formula	system	theory	mean Ga charge state from Bader partitioning, positive for electron loss [e]	mean Sc charge state from Bader partitioning, positive for electron loss [e]	mean La charge state from Bader partitioning, positive for electron loss [e]	mean N charge state from Bader partitioning, positive for electron loss [e]
sphalerite-structure Ga₀.₇₅Sc₀.₂₅N:La (12.5 at.% of cations)	stress-free, one quasi-random Ga30Sc12La6N48 cell	r2SCAN+rVV10	1.60	1.87	1.81	-1.69